Computed values

## YGaO2S in P4mm
TM results
formation energy: -2.43 eV/atom

## ordered In0.8Ga0.2As0.8Sb0.2 in I-4m2, +0.75% equibiaxial strain in (001)
hybrid DFT (HSE06) results
computed smallest direct gap: 0.204 eV
energy relative to the unstrained cell: 0.818 meV/atom
mean in-plane stress, positive in tension: 0.609 GPa

## Ti8Mo2NiPt in I4/mmm
r2SCAN+rVV10 results
density of states within about 0.4 eV of the Fermi level: 1.242 states/eV per atom

## GaAl2B2N5 in R3m, -1.5% equibiaxial strain in (0001)
DFT (PBEsol) results
strain normal to the (0001) plane: 0.502 %

## TiPd7 in Fm-3m, -1.5% biaxial strain in the (001) plane
EAM (force field) results
volume: 15.1 Å³/atom

## HgPbSe2 in P-4m2
GAM results
highest zone-centre vibration of the computed cell: 132.5 cm⁻¹
energy of mixing from HgSe and PbSe in the F-43m structure: 31.17 meV/atom

## GaAl3BAs5 in R3m
DFT (r2SCAN) results
volume: 21.1 Å³/atom

## SrLaS2F in P4/nmm
DFT (PBEsol) results
volume: 23.5 Å³/atom